{"compound": "acetylacetone (enol) adsorbed on GaN(10-10), with one NH2 on each top Ga and one H on each top N", "system": "coverage 1.01 per nm², reacted: split into C5H7O2 (unbound) and H (on N), 1 O-H bond opened", "method": "r²SCAN+rVV10", "remark": "not checked against measurements; other products may be lower", "reactive adsorption energy from the gas (negative if exothermic) [eV]": -1.26}
{"compound": "atomic N adsorbed on hydroxylated α-Al2O3(1-102), with 4.1 terminal OH and 4.1 bridging OH per nm²", "system": "coverage 0.82 per nm², reacted: NH (with H from the surface, on Al and O)", "method": "ωB97M-V//r²SCAN+rVV10", "remark": "not checked against measurements; other products may be lower", "reactive adsorption energy from the gas (negative if exothermic) [eV]": -2.35}
{"compound": "SiHCl3 on the pristine bixbyite In2O3 (111) surface", "system": "coverage 0.56 per nm², reacted: split into SiHCl2 (on O) and Cl (on In), 1 Si-Cl bond opened", "method": "ωB97M-V//r²SCAN+rVV10", "remark": "not checked against measurements; other products may be lower", "reactive adsorption energy from the gas (negative if exothermic) [eV]": -3.35}
{"compound": "Si2H6 adsorption on NH2- and H-covered Si(100)-2×1, one NH2 and one H per dimer, all NH2 on the same side of the row", "system": "coverage 0.85 per nm², reacted: split into SiNH5 (with NH2 from the surface, unbound) and SiH3 (on Si), 1 Si-Si bond opened", "method": "r²SCAN+rVV10", "remark": "not checked against measurements; other products may be lower", "reactive adsorption energy from the gas (negative if exothermic) [eV]": -0.62}
{"compound": "InMe3 adsorbed on AlN(0001), with three F for every four top Al atoms", "system": "coverage 1.00 per nm², reacted: split into InC2H6 (on Al and F) and CH3 (on Al), 1 In-C bond opened", "method": "RPBE-D3//r²SCAN+rVV10", "remark": "not checked against measurements; the slab has an unscreened polarization field; other products may be lower", "reactive adsorption energy from the gas (negative if exothermic) [eV]": -2.95}
{"compound": "OH adsorbed on β-Si3N4(10-10) with 4.5 NH2 and 4.5 NH per nm²", "system": "coverage 0.76 per nm², reacted: OH2 (with H from the surface, unbound)", "method": "HSE06-D3//r²SCAN+rVV10", "remark": "not checked against measurements; other products may be lower", "reactive adsorption energy from the gas (negative if exothermic) [eV]": -1.28}
{"compound": "PH3 adsorbed on bare 4H-SiC(11-20)", "system": "coverage 0.93 per nm², reacted: split into PH2 (on C) and H (on Si), 1 P-H bond opened", "method": "HSE06-D3//r²SCAN+rVV10", "remark": "the same calculation in r2SCAN+rVV10 missed its lab check; other products may be lower", "reactive adsorption energy from the gas (negative if exothermic) [eV]": -2.86}